Crystal; Symmetry; Case; Theory; Result
GaN; F-43m, No. 216; N-site Te at the (111) ISF, q = +1; r²SCAN; "net atomic charge of Te from Bader analysis, site nearest the fault plane -0.67 e; d_min(Te–X) at the site nearest the fault plane, X = any neighboring atom 2.425 Å; Bader charge on Te in the bulk-like region far from the fault -0.65 e; shortest interatomic distance to Te at a site far from the fault 2.418 Å"
SiC; P63mc, No. 186; substitutional Te on the Si site at the (4,1) stacking fault on the (0001) plane, polytype 4H, Zhdanov numbers along the outward normal of the Si face, net charge 0; r2SCAN (VASP); "net atomic charge of Te from Bader analysis, site nearest the fault plane 1.2 e; closest tellurium–carbon contact at the position nearest the plane of the fault 2.078 Å; off-site shift Δr(Te) at the site closest to the fault 0.33 Å; Bader charge on Te in the bulk-like region far from the fault 1.1 e; shortest Te–C bond length far from the fault 2.094 Å; Te off-site displacement (far from the fault plane) 0.36 Å"